Calculated properties

When RuO4 (space group C2/c) (-1% biaxial strain in the (100) plane) is calculated with HSE06+D3(BJ), the theoretical direct band gap is 3.546 eV.
We ran GGA-PBEsol on CuCsC$_2$ (space group P4/mmm) (lattice fixed to that of RbCuC$_2$) and found that its theoretical direct band gap is 1.305 eV.